Calculated properties

formula, space group, functional, formation enthalpy [eV per atom]
ScGe₃BiTe₆, "R3m, No. 160", LDA, -0.35
Sr₆CTeCl₆, "P4/mmm, No. 123", LDA, -1.99